Relaxed structures from a DFT study of Al on C's site next to Sn on C's site in C (Fd-3m)

They can include metastable forms, forms that only their symmetry keeps from distorting, and reference structures, such as a clean host or a free molecule. Many lattices were held, and may come from another functional. Learned potentials proposed many of the starting structures, and made any amorphous part.

A supercell with the defect (1 Al, 214 C and 1 Sn atoms, net moment 1 μB), relaxed in HSE06:
216
Lattice="0 0 10.6793 0 -10.6793 0 10.6793 0 0" pbc="T T T"
C 4.092 -6.755 0.284
C 0.436 -10.233 0.443
C 4.007 -10.234 0.434
C 7.573 -10.239 0.439
C 2.22 -8.462 0.44
C 5.824 -8.494 0.421
C 9.322 -8.476 0.441
C 0.383 -6.737 0.424
C 7.566 -6.675 0.443
C 5.782 -4.88 0.442
C 9.337 -4.893 0.448
C 7.567 -3.106 0.444
C 4.071 -2.995 0.37
C 2.219 -1.312 0.438
C 5.81 -1.301 0.432
C 9.329 -1.32 0.447
C 0.409 -3.078 0.472
Sn 2.422 -5.044 0.642
C 3.105 -9.356 1.325
C 6.695 -9.363 1.33
C 10.213 -9.36 1.337
C 1.283 -7.608 1.343
C 4.958 -7.639 1.28
C 8.451 -7.571 1.336
C 6.68 -5.779 1.34
C 10.215 -5.782 1.338
C 8.448 -3.999 1.338
C 4.914 -3.88 1.294
C 3.103 -2.176 1.322
C 6.69 -2.199 1.332
C 10.2 -2.191 1.337
C 1.322 -0.433 1.334
C 4.9 -0.434 1.329
C 8.45 -0.439 1.335
C 1.169 -3.838 1.517
Al 3.812 -6.265 2.032
C 3.876 -4.504 2.095
C 2.214 -10.234 2.227
C 5.79 -10.236 2.222
C 9.334 -10.239 2.229
C 0.411 -8.482 2.227
C 4 -8.498 2.219
C 7.584 -8.478 2.227
C 9.335 -6.675 2.229
C 7.562 -4.889 2.229
C 5.803 -3.072 2.217
C 9.324 -3.103 2.235
C 0.419 -1.303 2.236
C 4.002 -1.314 2.222
C 7.567 -1.323 2.225
C 2.064 -6.754 2.312
C 5.865 -6.722 2.253
C 0.372 -4.86 2.289
C 2.15 -2.995 2.29
C 1.316 -9.358 3.122
C 4.9 -9.356 3.12
C 8.459 -9.354 3.118
C 6.715 -7.607 3.123
C 10.219 -7.568 3.123
C 8.448 -5.783 3.123
C 6.671 -3.998 3.111
C 3.074 -3.88 3.134
C 4.895 -2.201 3.115
C 8.443 -2.217 3.12
C 3.109 -0.434 3.12
C 6.676 -0.441 3.116
C 10.217 -0.435 3.121
C 3.06 -7.639 3.178
C 1.276 -5.784 3.161
C 10.183 -3.996 3.16
C 1.301 -2.148 3.158
C 5.073 -5.928 3.293
C 0.432 -10.236 4.014
C 4.002 -10.236 4.01
C 7.566 -10.238 4.007
C 2.202 -8.494 4.044
C 5.793 -8.473 4.013
C 9.339 -8.458 4.011
C 0.41 -6.67 4.037
C 7.575 -6.681 4.015
C 2.222 -4.88 4.002
C 5.813 -4.895 4.033
C 9.317 -4.889 4.032
C 0.427 -3.097 4.024
C 3.997 -3.072 4.023
C 7.558 -3.11 4.008
C 2.212 -1.301 4.03
C 5.785 -1.324 4.005
C 9.337 -1.333 4.011
C 4.033 -6.722 4.085
C 3.11 -9.363 4.915
C 6.679 -9.354 4.899
C 10.228 -9.345 4.899
C 1.32 -7.567 4.91
C 4.903 -7.607 4.935
C 8.457 -7.568 4.902
C 3.12 -5.779 4.9
C 6.701 -5.78 4.921
C 10.213 -5.784 4.917
C 1.33 -3.996 4.901
C 4.891 -3.998 4.891
C 8.444 -4.002 4.908
C 3.112 -2.199 4.91
C 6.672 -2.22 4.892
C 10.225 -2.219 4.908
C 1.328 -0.433 4.911
C 4.896 -0.441 4.896
C 8.452 -0.446 4.898
C 2.219 -10.239 5.793
C 5.788 -10.238 5.786
C 9.342 -10.236 5.788
C 0.437 -8.459 5.791
C 4.007 -8.478 5.804
C 7.566 -8.458 5.786
C 2.223 -6.675 5.786
C 5.795 -6.681 5.795
C 9.338 -6.676 5.795
C 0.44 -4.892 5.79
C 4.009 -4.889 5.783
C 7.578 -4.894 5.798
C 2.224 -3.107 5.787
C 5.788 -3.11 5.778
C 9.341 -3.112 5.792
C 0.44 -1.333 5.792
C 4.005 -1.323 5.787
C 7.565 -1.335 5.785
C 1.332 -9.354 6.67
C 4.898 -9.354 6.679
C 8.455 -9.347 6.675
C 3.116 -7.571 6.671
C 6.682 -7.568 6.677
C 10.229 -7.569 6.675
C 1.333 -5.784 6.673
C 4.903 -5.783 6.668
C 8.459 -5.785 6.679
C 3.118 -3.999 6.669
C 6.688 -4.002 6.664
C 10.234 -4.003 6.68
C 1.334 -2.222 6.677
C 4.9 -2.217 6.663
C 8.457 -2.224 6.677
C 3.115 -0.439 6.67
C 6.678 -0.446 6.672
C 10.232 -0.447 6.678
C 2.221 -8.476 7.542
C 5.812 -4.889 7.537
C 4.016 -3.103 7.544
C 2.227 -1.32 7.549
C 0.442 -10.239 7.564
C 4.009 -10.239 7.554
C 7.568 -10.236 7.562
C 5.791 -8.458 7.559
C 9.344 -8.459 7.564
C 0.441 -6.683 7.554
C 4.01 -6.675 7.555
C 7.575 -6.676 7.558
C 2.228 -4.894 7.558
C 9.341 -4.897 7.561
C 0.449 -3.117 7.57
C 7.573 -3.111 7.561
C 5.791 -1.333 7.557
C 9.347 -1.337 7.567
C 3.117 -9.36 8.433
C 6.679 -9.345 8.448
C 1.333 -7.604 8.412
C 4.903 -7.568 8.439
C 8.455 -7.569 8.449
C 3.118 -5.782 8.435
C 6.697 -5.784 8.433
C 10.219 -5.786 8.439
C 4.94 -3.996 8.403
C 3.118 -2.191 8.42
C 6.688 -2.219 8.445
C 4.901 -0.435 8.437
C 10.231 -9.354 8.451
C 1.346 -4.009 8.456
C 8.46 -4.003 8.454
C 10.239 -2.227 8.458
C 1.334 -0.445 8.451
C 8.458 -0.447 8.452
C 2.224 -10.233 9.335
C 5.794 -10.236 9.331
C 9.344 -10.239 9.341
C 0.435 -8.47 9.335
C 4.007 -8.482 9.31
C 7.571 -8.459 9.336
C 2.204 -6.737 9.283
C 5.818 -6.67 9.309
C 9.334 -6.683 9.34
C 0.432 -4.918 9.331
C 4.07 -4.86 9.272
C 7.57 -4.892 9.34
C 2.252 -3.078 9.308
C 5.804 -3.097 9.326
C 9.35 -3.117 9.348
C 0.447 -1.336 9.346
C 4.016 -1.303 9.318
C 7.573 -1.333 9.339
C 1.208 -5.968 10.107
C 3.297 -3.838 10.069
C 4.902 -9.358 10.215
C 8.45 -9.354 10.231
C 1.329 -9.349 10.228
C 3.123 -7.608 10.182
C 6.69 -7.567 10.219
C 10.192 -7.604 10.232
C 4.942 -5.784 10.175
C 8.452 -5.784 10.232
C 6.681 -3.996 10.229
C 10.236 -4.009 10.245
C 1.34 -2.219 10.239
C 8.457 -2.222 10.233
C 4.938 -2.148 10.2
C 3.115 -0.433 10.221
C 6.691 -0.433 10.227
C 10.231 -0.445 10.233
